{"formula": "ThNF", "sg": "R-3m", "xc": "DFT (r2SCAN)", "average volume per atom [Å3/atom]": 15.7}